At the DD-RSH-CAM level, chlorine incorporated on the tellurium sublattice in BiSbTe3 (No. 10) (site 1e of an ordered alloy, neighbours 2×Sb and 4×Bi, ⟨d⟩ = 3.23 Å) shows a distance from the Cl atom to its nearest neighbour, Bi (charge +1) of 3.20 Å and a displacement of the Cl atom from the lattice site (charge +1) of 0.02 Å.